First-principles data

r²SCAN run on KRuO3 (P21/c, No. 14), (001) in-plane biaxial strain of +1% finished: avg. in-plane stress (+ = tension) = 0.543 GPa
HSE run on CoSn4 (P4/nbm, No. 125), (001) in-plane biaxial strain of +1% finished: avg. in-plane stress (+ = tension) = 2.002 GPa
r²SCAN run on Sr2CuPd3P4 (P-4m2, No. 115), +3% biaxial (001) strain at constant perpendicular cell length finished: avg. in-plane stress (+ = tension) = 5.695 GPa
GGA-PBEsol run on Cu4Al (P213, No. 198), (001) in-plane biaxial strain of +1% finished: avg. in-plane stress (+ = tension) = 1.578 GPa